First-principles data

We ran HSE06 on r²SCAN+rVV10 geometries on layered hexagonal Al₀.₆₇Sc₀.₃₃N, held flat, with Ti substituted on 6.25% of cation sites and 2.08% of cation sites left vacant for charge compensation (cell and ions relaxed to zero stress, single Al₂₈Sc₁₆Ti₃N₄₈ SQS cell) (remark: this method missed its lab check) and found that its calculated band-gap energy (counting any defect levels) is 2.4 eV.

We ran HSE06 on r²SCAN+rVV10 geometries on HfO₂:Al,Ce (Pbcn, cation fractions 6.25% Al and 3.12% Ce, compensating V_O on 1.56% of O sites) (cell and ions relaxed to zero stress, single Hf₂₉Al₂CeO₆₃ SQS cell) (remark: not checked against measurements) and found that its calculated band-gap energy (counting any defect levels) is 4.1 eV.